Calculated properties

Compound & Case & Functional & Remark & Maximum cross-section σ_max of the 1st of 4 O K-edge absorption peaks [Mb] & O K-edge XAS intensity at the top of peak 2 of 4 (as a cross section) [Mb] & O K-edge XANES intensity at the top of peak 3 of 4 (as a cross section) [Mb] & Maximum cross-section of the 4th of 4 peaks in the O K-edge absorption spectrum [Mb] \\
\hline
amorphous indium-gallium oxide (1:2 In:Ga) & O atom (of a hydroxyl; neighbours In at 2.22 Å (which has 6 O), In at 2.24 Å (7 O), In at 2.35 Å (6 O); H at 0.984 Å; 0.98 Å from the defect) at interstitial H (charge +1; as a hydroxyl; nearest metals Ga at 2.4 Å, In at 2.6 Å, In at 2.7 Å, In at 2.9 Å and Ga at 3.1 Å), 1 eV broadening, energy scale calibrated to ZnO's measured peak & r2SCAN with a full core hole & not checked against measurements; a learned potential made the glass & 0.68 & 1.17 & 1.24 & 0.45 \\